{"formula": "clean (110) surface of tungsten", "case": "reaction [C6H13S]* + Hf(NMe2)4 → NMe2* + [C6H13S]Hf(NMe2)3 (Hf(NMe2)4 = tetrakis(dimethylamido)hafnium) at a full inhibitor layer of hexanethiol (bound by HexSH → C6H13S* + ½ H2; 6.1 per nm²), less one molecule per cell,, 1.48 nm² periodic slab model", "xc": "optB88-vdW//r²SCAN+rVV10", "remark": "not checked against measurements; from a constrained structure, not a true saddle; the reference layer relaxed to a lower form", "transition-state energy (relative to the separated reactants) [eV]": 6.14, "activation barrier (from the adsorbed state) [eV]": 7.17}
{"formula": "amorphous MoO3 with an OH density of 4.1 nm⁻², as a model of native Mo oxide", "case": "reaction O-H* + MoCl5 → O-MoCl4* + HCl at a full inhibitor layer of aniline (bound by aniline + OH* → C6H6N* + H2O; 2.7 per nm²), 1.46 nm² periodic slab model", "xc": "rev-vdW-DF2//r²SCAN+rVV10", "remark": "not checked against measurements; a higher saddle may lie on the way; a structure isn't fully relaxed; from a constrained structure, not a true saddle; one patch of a glass that a learned potential made", "transition-state energy (relative to the separated reactants) [eV]": -0.42, "activation barrier (from the adsorbed state) [eV]": 0.62, "shift of the transition-state energy by the inhibitor (inhibited less uninhibited surface, each at its best site) [eV]": -0.20}